Calculated properties

BaSrHfTiO6 (F-43m) / DFT (PBE) / lowest zone-center optical phonon frequency (negative if imaginary) -67.92 cm-1
WCr2Si6 (tungsten chromium silicide) (C222), biaxial ε∥ = +2%, (001) plane / DFT-LDA (remark: doubtful: the gap is so narrow that the bands may be crossed or inverted) / calculated Eg 0.10 eV